Simulation summary

compound; space group; case; functional; average distance from Hf to its 12 nearest neighbors [Å]
HfZrB4; Pmmm; 1 + 1 superlattice; r2SCAN meta-GGA; 2.526
Zr3HfTi2Ge2Si; #38; -; r2SCAN meta-GGA; 2.988
HfVB4; #51; 2/2 SL; r2SCAN meta-GGA; 2.439